First-principles data

Fe4Pt5 in I4/mmm by r²SCAN+rVV10 → mean density of states in a window of roughly ±0.2 eV centred on E_F 0.820 states/eV per atom, spin polarisation near the Fermi level -55.36 %, largest local spin magnetic moment μ_spin 3.324 μB
Co7Cu in Fm-3m by HSE06 hybrid DFT (remark: doubtful) → mean density of states in a window of roughly ±0.2 eV centred on E_F 0.306 states/eV per atom
Ni-Sn compound NiSn in No. 194, uniaxially strained by -0.75% along [0001] by GGA-PBEsol → mean density of states in a window of roughly ±0.2 eV centred on E_F 0.509 states/eV per atom, mean carrier speed at the Fermi energy 7.183 10⁵ m/s, energy relative to the unstrained structure 0.422 meV atom⁻¹, uniaxial stress (tension positive) -1.100 GPa
Sc-Rh-Ag compound ScRhAg2 in No. 139 by WC → mean density of states in a window of roughly ±0.2 eV centred on E_F 0.376 states/eV per atom, mean carrier speed at the Fermi energy 4.938 10⁵ m/s
Ba-Sr-Pt-Ga compound BaSrPtGa in No. 160, pressurized to 2 GPa by r2SCAN meta-GGA → mean density of states in a window of roughly ±0.2 eV centred on E_F 0.975 states/eV per atom, mean carrier speed at the Fermi energy 3.084 10⁵ m/s
δ-HfN by optB88-vdW → mean density of states in a window of roughly ±0.2 eV centred on E_F 0.308 states/eV per atom, mean carrier speed at the Fermi energy 10.66 10⁵ m/s
V2Ag3Zn in P4/mmm by HSE06 hybrid DFT (remark: not the ground state; doubtful) → mean density of states in a window of roughly ±0.2 eV centred on E_F 0.667 states/eV per atom
Ca-Co-Au compound Ca2Co3Au in No. 166, +2% biaxial (10-10) strain at constant perpendicular cell length by GGA-PBEsol → mean density of states in a window of roughly ±0.2 eV centred on E_F 0.832 states/eV per atom, spin polarisation near the Fermi level -59.70 %, largest local spin magnetic moment μ_spin 1.459 μB, energy relative to the unstrained structure 8.996 meV atom⁻¹, average in-plane stress (tensile positive) 4.202 GPa